1. amorphous mixed oxide of indium, gallium and zinc in the atomic proportions 1:1:2, Ga atom (neighbours O at 1.83, 1.83, 1.86 and 1.88 Å; nearest metal In at 3.18 Å; 7.27 Å from the defect) at an O vacancy (charge +1; the missing O was bonded to 2 Ga and 1 Zn; nearest metals Ga at 1.9 Å, Zn at 2.3 Å, Ga at 2.4 Å, Zn at 3.1 Å and Ga at 3.5 Å): HSE06 on r2SCAN geometries (remark: a learned potential made the glass; this form is never the stable one in HSE06) s contribution to the local spin moment in the PAW sphere 0.006 electrons, p-projected spin density integrated over the atomic PAW sphere 0.008 electrons, d component of the site-projected spin magnetisation (PAW sphere) 0.001 electrons
2. Cu impurity at the Sigma 3 (111) symmetric tilt boundary about [1-10] in bcc Ta, one solute atom per 0.76 nm²: PBEsol (remark: only its sign in r2SCAN was checked against measurements) Rice-Wang ΔW_sep per solute, no solute migration to a better surface site after cleavage (< 0 embrittling) 0.38 eV
3. CH3CH2OH* dissociation to CH2CH2OH* + H* on PF3/Ru(0001) with 2.9 PF3 species/nm², 1.02 nm² cell: RPBE//rev-vdW-DF2 activation barrier relative to the adsorbed reactant 0.97 eV, Ea,rev (from separately adsorbed products) 0.70 eV, ΔΔE_TS (covered − clean, each vs. gas phase) 0.10 eV
4. Al3N4Y [Cm], K-for-Al substitution, an ordered alloy, on the 2a site with 4 N neighbours at a mean 1.95 Å: r²SCAN (remark: this charge state isn't settled) shortest K–N bond length, q = +4 2.54 Å, off-centre displacement of the K atom at charge +4 1.80 Å, shortest K–N bond length, q = +3 2.47 Å, off-centre displacement of the K atom at charge +3 1.77 Å, shortest K–N bond length, q = -1 2.43 Å, off-centre displacement of the K atom at charge -1 0.20 Å
5. an N dangling bond (backed by three Ga) with added F near the interface of Si3N4 on the polar faces of Al0.25Ga0.75N, 1.0 Å into the Al0.25Ga0.75N from interface 2, the N face, (000-1), of Al0.25Ga0.75N against Si3N4: HSE06 (remark: one site in one model) total spin moment in charge state 0 0.00 Bohr magnetons, d_min of the F atom (bond to N, q = 0) 1.448 Å, IAO partial charge on F (charge state 0) -0.21 e
6. Ga-Zn-O in the amorphous phase (Ga:Zn at. ratio 1:1), Ga atom (bonded to 4 O; 2.99 Å from the defect) at interstitial H (charge -1; as H on metal; nearest metals Zn at 1.6 Å, Zn at 1.6 Å, Ga at 2.7 Å, Ga at 3.0 Å and Ga at 3.4 Å): HSE06 on r2SCAN geometries (remark: such values missed their lab check; a learned potential made the glass; usually not the lowest form at this charge; includes a lasting rearrangement of the glass) gallium-71 quadrupolar coupling C_Q 17.8 MHz
7. interstitial O near the interface of amorphous Al2O3 on amorphous InGaZn4O7, 0.1 Å into the amorphous Al2O3 from interface 1, bonded to 2 O at charge +2, bonded to 2 Al + 3 Zn at charge -2: HISS (remark: one site in one model; a metastable level in HSE06; the defect moves or rebonds away from this site; not converged with the cell's size; its depth differs with its charge; the same calculation in HSE06 missed its lab check) (+2/-1) charge transition level above the VBM of amorphous InGaZn4O7 1.70 eV
8. SiCl4 on Ni/Si-terminated NiSi(111) with preadsorbed acac (1.9 nm⁻²), 1.54 nm² cell, acac: acetylacetonate: RPBE//rev-vdW-DF2 (remark: the same calculation in rev-vdW-DF2 missed its lab check on clean surfaces; the clean surface's cell may differ in width) ΔE_ads relative to the clean surface (positive = weaker adsorption) 0.04 eV
9. gaseous CoCl2(NCMe), name: (acetonitrile)dichlorocobalt: binary-encounter-Bethe (BEB) theory on G0W0 levels//ωB97X-D3(BJ) (remark: not checked against measurements) total cross section for ionization by electron impact at 70 eV 16.2 Å², total cross section for ionization by electron impact at 100 eV 16.1 Å², total cross section for ionization by electron impact at 200 eV 13.3 Å², total cross section for ionization by electron impact at 500 eV 8.22 Å², total cross section for ionization by electron impact at 1000 eV 5.10 Å²
10. MgZnO2 [Pmc21], Re on Zn's site, an ordered alloy, in the growth that favours it most, with chemical potentials relative to the elements of 0 eV for Re and -0.82 eV for Zn: r2SCAN with HSE06 band edges (remark: the host itself is unstable; the chemical potentials are unsure; the defect may not keep this charge in a larger cell; an unsure finite-size correction; not checked against measurements) ΔEf(q = +5) with the Fermi energy at the VBM -3.23 eV
11. molybdenite (MoS2) [P63/mmc], Nb-for-Mo substitution paired with an O-for-S substitution, 2H polytype, at the measured lattice, charge -1, atom: O with 2 Mo at 2.07 Å and 1 Nb at 2.08 Å, part of the defect: r²SCAN ground-state Bader charge of O -1.08 e
12. hydroxylated β-Ga2O3(010) (5.8 terminal and 5.8 bridging OH/nm²) after adsorption of 2.9 HF/nm², 1.37 nm² cell: r2SCAN+rVV10 (remark: the starting surface has a lower form) average Bader charge on added F atoms coordinated to 1 Ga -0.79 e, d(F-Ga), mean for added F bonded to 1 Ga 1.874 Å
13. amorphous In-Ga-Zn oxide (In:Ga:Zn = 2:1:2), O atom (bonded to 2 In and 1 Zn; 3.30 Å from the defect) at an O vacancy holding two H (charge 0; as two H on metals; the missing O was bonded to 1 In, 1 Ga and 1 Zn; nearest metals Ga at 1.7 Å, Zn at 2.1 Å, In at 2.2 Å, Zn at 3.4 Å and Ga at 3.5 Å): r²SCAN (remark: such values missed their lab check; a learned potential made the glass) ¹⁷O QCC (C_Q) 2.98 MHz, asymmetry parameter η of the electric field gradient tensor 0.83
14. monoclinic HfO2 [P21/c], Ti on Hf's site next to interstitial H, net spin 1 μB at charge -2 and 2 μB at charge -3: DD-r2SCAN (remark: the pair isn't bound at some charges; such values missed their lab check) vertical photoionization energy for electron emission from charge state -3 1.77 eV
15. RuO4 adsorbed on fluorinated anatase TiO2(101), with 5.2 terminal F and 5.2 bridging F per nm², coverage 0.86 per nm², intact: HSE06-D3//r2SCAN+rVV10 (remark: not checked against measurements) ΔE_ads (negative means binding) -0.42 eV
16. [Cu(C4H2O4)(H2O)3]/[Cu(C4H2O4)(H2O)3]⁻ half-cell couple (aq), ligand, in any protonation state: maleate: PBE0-D3(BJ)/SMD//B3LYP-D4 with 12 explicit outer waters (remark: the method's mean absolute error on like measurements is 0.19 V) E°_red (vs. SHE) 0.06 V